Simulation summary

compound & symmetry & case & functional & remark & surface energy per unit area [J m-2] & experimental value \\
\hline
GaInN2(010) & Cm, no. 8 & t_film = 8.4 Å & PET-OMat-S (machine-learned potential) & - & 1.3 & - \\
BaCO3(100) & C2/m, no. 12 & t_film = 6.7 Å & PBE & doubtful: it includes the strain energy of another functional's geometry & 0.3 & - \\
wurtzite AlN & P63mc & (10-10) surface, 13.5 Å film & PBEsol & - & 2.3 & - \\
NiAs-type VP(10-10) & P6_3/mmc, no. 194 & t_film = 13.6 Å & PBEsol & doubtful: it includes the strain energy of another functional's geometry & 1.9 & - \\
NbZrHfN3(110) & I4mm, no. 107 & t_film = 6.7 Å & PBEsol & - & 1.7 & - \\
TiO2-II(001) & Pbcn, no. 60 & t_film = 4.9 Å & Buckingham (force field) & - & 1.8 & TiO2 (rutile, P42/mnm): mean surface energy = 2.2 J/m² (surface enthalpy) \\
TiHfO4(100) & P-42_1m, no. 113 & t_film = 9.3 Å & PBE & doubtful: it includes the strain energy of another functional's geometry & 0.8 & - \\
Al6Cu2NiCo(11-20) & P3m1, no. 156 & t_film = 6.1 Å & PBEsol & - & 1.7 & - \\
CuPt-ordered AlGaAs2 & R3m & (11-20) surface, 8.0 Å film & PBEsol & - & 0.7 & - \\
InBi & P4/nmm & (100) surface, 14.9 Å film & PET-OMAD-S (machine-learned potential) & - & 0.4 & - \\
PbCa2O4(010) & Pbam, no. 55 & t_film = 19.8 Å & r²SCAN+rVV10 & - & 1.4 & - \\
CdCsBr3(10-10) & P6_3/mmc, no. 194 & t_film = 13.2 Å & PBEsol & - & 0.1 & - \\
IrRu(110) & P4/mmm, no. 123 & t_film = 7.7 Å & PBE & - & 3.0 & - \\
B20 NiSi(001) & - & t_film = 8.9 Å & LDA & doubtful: it includes the strain energy of another functional's geometry & 1.2 & - \\
Mo2Ti(010) & Fmmm, no. 69 & t_film = 11.4 Å & PET-OMAD-S (machine-learned potential) & - & 2.5 & - \\
Heusler ZrCu2Al & Fm-3m & (110) surface, 6.6 Å film & PBEsol & - & 1.9 & - \\